Calculated properties

According to RPBE//r2SCAN+rVV10, the etch step (*Si)2(*SiH)SiF + HF(g) + HF(g) → (*Si)2SiF2 + *SiH2 + HF(g) (HF breaking the Si-Si dimer bond, with a second HF as the proton's relay) on Si(100)-(2×1), with one H on each dimer atom (1.18 nm² cell) (remark: r2SCAN+rVV10 missed its lab check on barriers; other bonds change too) has an energy barrier of the back reaction from the adsorbed products of 0.50 eV.

According to ωB97M-V//ωB97X-D3(BJ), the gas-phase dissociation ZrCpF⁻ → ZrF⁻ + Cp (remark: not checked against measurements; a ground state's spin is unsure) has a ΔE_diss(0 K) of 4.25 eV.

At the hybrid DFT (HSE06) level, Pca2₁ HfO2 with Sc on 9.38% and P on 9.38% of the cation sites (mechanically free, single Hf26Sc3P3O64 SQS, monodomain, long axis as 1, polarization as 3, sign of P taken from the fluorite reference) (remark: not checked against measurements; functionals disagree widely) shows a piezoelectric stress coefficient e33 of -0.52 C/m².

At the RPBE on rescaled rev-vdW-DF2 geometries level, the TiSi(210) slab with one O atom substituted at the Ti site 0.4 Å below its Si/Ti-terminated surface (axes b < c < a, O relaxes off the site) (remark: the same calculation in rev-vdW-DF2 missed its lab check on pure metals; metastable, as the impurity lies over 1 eV lower away from the site) shows an E_f(O_Ti) referenced to H2O(g) − H2(g) and solid Ti of 2.05 eV and an energy of the impurity at this site relative to the same kind of site 5.1 Å deep (negative means more stable here) of -1.62 eV.

At the r2SCAN ΔSCF on r2SCAN+rVV10 geometries level, a C atom (bonded to 3 H and N; one of 6 alike) of intact adsorbed HfCp(NMe2)3 on bare Rh(111) (coverage 1.01 per nm²) (remark: not checked against measurements) shows a C 1s core-electron binding energy shift (ΔCEBE) from C attached to 3 H and one N in gaseous CpHf[N(CH3)2]3, with the surface's pre-adsorption work function φ added of -0.15 eV, an initial-state part of the C 1s shift (relative to C bonded to 3 H and N in gaseous HfCp(NMe2)3, after adding the adsorbate-free surface's work function) of 2.27 eV and a final-state (screening) part of the C 1s shift (relative to C bonded to 3 H and N in gaseous HfCp(NMe2)3, after adding the adsorbate-free surface's work function) of -2.42 eV.

At the RPBE level, a 3-atom Cu cluster on bare NiAl(110) (lowest form found, unreacted with the surface) (remark: the same calculation in r2SCAN+rVV10 missed its lab check) shows an average adatom–adatom binding energy per atom of the cluster, isolated-adatom reference (positive = attractive) of 0.09 eV, a detachment energy of one atom to an isolated adatom of 0.16 eV, an E/atom above the bulk metal of 0.36 eV and an average binding energy per atom of the supported cluster, free-atom reference (positive = bound) of 2.67 eV.

At the r2SCAN on r2SCAN+rVV10 geometries level, a Mg atom (bonded to 6 C, and to 2 O of the surface) of intact adsorbed MgCp2 on Mo(110)-(2×1)-O (θ = 1/2, 3-fold hollow sites) (surface concentration Γ = 0.89 nm⁻²) (remark: partly dissociated, with a bond stretched by over 18%) shows a Bader atomic charge q(Mg) in the electronic ground state of 1.67 e, a Bader charge of Mg with the core hole (hole charge included) of 2.12 e and an extra electrons in the adsorbate's Bader volumes with the core hole relative to the ground state (overestimate of charge transfer) of 0.53.

At the r2SCAN+rVV10 level, a Hf atom (bonded to H and 4 Br) of intact adsorbed HfBr4 on hydrogen-passivated Si0.5Ge0.5(100)-2×1 surface (one H on each dimer atom) (surface concentration Γ = 0.82 nm⁻²) (remark: one random arrangement of the alloy) shows a hafnium–hydrogen bond length of 2.27 angstrom, a minimum Hf–Br bond length of 2.45 angstrom, a largest bond length d(Hf–Br) of 2.47 angstrom and a perpendicular height above the outermost heavy atom of the adsorbate-free substrate of 3.5 angstrom.